Calculated properties

Calculations on one CO molecule in p-OSG (SiCOH) with 2 CH3 per 3 Si (cell composition Si27C18O45H54) with r2SCAN on r2SCAN+rVV10 geometries (remark: not checked against measurements; the glass is a bond-switching model; in some cells what the saddle joins is unconfirmed, or a lower path may be missing, or the top is approximate, as no saddle converged, or the gas only turns or shifts at the saddle) yield an activation energy for permeation, from the gas phase to the top of the easiest path through the glass (median of 5 cells) of -0.03 eV and a median diffusion activation energy ED (5 cells, maximum along the most favourable pathway through the glass, measured from the most stable site) of 0.04 eV.

With r2SCAN on r2SCAN+rVV10 geometries, we obtain for one Ne atom in glassy phosphosilicate network of composition Si32P4O74 with 0.125 P atoms per Si (at one cell's bottleneck, in a ring of 9 Si, 1 P and 10 O atoms, centred 2.15 Å from the nearest atom of the undisturbed glass, closest contact Ne to O 2.46 Å) (remark: not checked against measurements; the glass is a bond-switching model) an energy barrier for permeation from the gas phase to the highest saddle point on the most favourable path through the glass of 0.37 eV and an activation energy for diffusion, from the most stable site to the top of the easiest path through the glass of 0.43 eV.

Calculations on one H2O molecule in amorphous organosilicate dielectric (SiCOH) averaging 0.33 methyl groups per silicon atom (simulated as Si30C10O55H30) (at one cell's bottleneck, in a ring of 10 Si and 10 O atoms, centred 2.58 Å from the nearest atom of the undisturbed glass, closest contact H to O 1.86 Å) with r2SCAN+rVV10 (remark: not checked against measurements; the glass is a bond-switching model) yield an energy barrier for permeation from the gas phase to the highest saddle point on the most favourable path through the glass of -0.08 eV, an activation energy for diffusion, from the most stable site to the top of the easiest path through the glass of 0.47 eV and a zero-point energy correction to the permeation barrier of 0.10 eV.

With rev-vdW-DF2 on r2SCAN+rVV10 geometries, we obtain for one N2 molecule in low-density amorphous SiO2 (at one cell's bottleneck, centred 2.66 Å from the nearest atom of the undisturbed glass, closest contact N to O 2.74 Å) (remark: not checked against measurements; the glass is a bond-switching model; what the saddle joins is unconfirmed; the barrier is only a lower bound for its path; one of the path's saddles is unconfirmed, so the barrier may be too low) an energy barrier for permeation from the gas phase to the highest saddle point on the most favourable path through the glass of -0.05 eV and an activation energy for diffusion, from the most stable site to the top of the easiest path through the glass of 0.20 eV.

With r2SCAN+rVV10, we obtain for one Ne atom in amorphous Si36O75H6 cell representing SiO2 with one OH per six silicon atoms (remark: not checked against measurements; the glass is a bond-switching model; in some cells the top is approximate, as no saddle converged) an activation energy for permeation, from the gas phase to the top of the easiest path through the glass (median of 5 cells) of 0.29 eV, an E_top − E_gas for permeation, ZPE included (highest point of the easiest path through the glass above the free-gas level, 5-cell median) of 0.32 eV, a median diffusion activation energy ED (5 cells, maximum along the most favourable pathway through the glass, measured from the most stable site) of 0.46 eV and a zero-point-corrected migration barrier (maximum along the most favorable pathway through the glass, referenced to the deepest site, median of 5 simulation cells) of 0.47 eV.

With rev-vdW-DF2 on r2SCAN+rVV10 geometries, we obtain for one Ar atom in a-SiOC (9 at.% C, H-free, Si42C10O64 supercell) (remark: not checked against measurements; the glass is a bond-switching model; in some cells the top is approximate, as no saddle converged) an activation energy for permeation, from the gas phase to the top of the easiest path through the glass (median of 5 cells) of 1.07 eV and a median diffusion activation energy ED (5 cells, maximum along the most favourable pathway through the glass, measured from the most stable site) of 1.34 eV.

With rev-vdW-DF2 on r2SCAN+rVV10 geometries, we obtain for one Ne atom in fluorosilicate glass (SiOF) with 7% F (modelled as Si36F8O68) (at one cell's bottleneck, centred 2.44 Å from the nearest atom of the undisturbed glass, closest contact Ne to F 2.61 Å) (remark: not checked against measurements; the glass is a bond-switching model; the top is approximate, as no saddle converged) an energy barrier for permeation from the gas phase to the highest saddle point on the most favourable path through the glass of 0.10 eV and an activation energy for diffusion, from the most stable site to the top of the easiest path through the glass of 0.20 eV.

With PBE0-D3(BJ) on r2SCAN+rVV10 geometries, we obtain for one H2O molecule in SiN:H (Si-rich, amorphous, H content 13 at.%, model Si52N56H16) (at one cell's bottleneck, in a ring of 8 Si and 6 N atoms, centred 1.73 Å from the nearest atom of the undisturbed glass, closest contact H to H 1.19 Å) (remark: not checked against measurements; the glass is a bond-switching model; for the intact gas, which may also react with the glass) an energy barrier for permeation from the gas phase to the highest saddle point on the most favourable path through the glass of 4.18 eV and an activation energy for diffusion, from the most stable site to the top of the easiest path through the glass of 4.75 eV.

With r2SCAN+rVV10, we obtain for one NO molecule in hydrogenated amorphous silicon carbide (a-SiC:H, 42 at.% H, Si40C44H60 cell) (at one cell's bottleneck, centred 1.54 Å from the nearest atom of the undisturbed glass, closest contact O to H 1.98 Å) (remark: not checked against measurements; the glass is a bond-switching model; the search can miss sites where the gas takes an electron or reacts; for the intact gas, which may also react with the glass) an energy barrier for permeation from the gas phase to the highest saddle point on the most favourable path through the glass of 1.55 eV, an activation energy for diffusion, from the most stable site to the top of the easiest path through the glass of 1.58 eV and a zero-point energy correction to the permeation barrier of 0.05 eV.

Calculations on one H2 molecule in amorphous Si3N4 with r2SCAN on r2SCAN+rVV10 geometries (remark: not checked against measurements; a learned potential made the glass; for the intact gas, which may also react with the glass; in some cells the gas reacts beyond the saddle) yield an activation energy for permeation, from the gas phase to the top of the easiest path through the glass (median of 5 cells) of 2.85 eV and a median diffusion activation energy ED (5 cells, maximum along the most favourable pathway through the glass, measured from the most stable site) of 2.71 eV.

Calculations on one He atom in amorphous-phase TiO2 (at one cell's bottleneck, in a ring of 6 Ti and 6 O atoms, centred 1.34 Å from the nearest atom of the undisturbed glass, closest contact He to O 2.02 Å) with r2SCAN+rVV10 (remark: not checked against measurements; a learned potential made the glass; bonds of the glass change) yield an energy barrier for permeation from the gas phase to the highest saddle point on the most favourable path through the glass of 1.47 eV, an activation energy for diffusion, from the most stable site to the top of the easiest path through the glass of 1.39 eV and a zero-point energy correction to the permeation barrier of 0.07 eV.

With PBE0-D3(BJ) on r2SCAN+rVV10 geometries, we obtain for one Ar atom in amorphous-phase HfSiO4 (at one cell's bottleneck, in a ring of 3 Hf, 2 Si and 5 O atoms, centred 2.04 Å from the nearest atom of the undisturbed glass, closest contact Ar to O 2.58 Å) (remark: not checked against measurements; a learned potential made the glass) an energy barrier for permeation from the gas phase to the highest saddle point on the most favourable path through the glass of 2.36 eV and an activation energy for diffusion, from the most stable site to the top of the easiest path through the glass of 2.31 eV.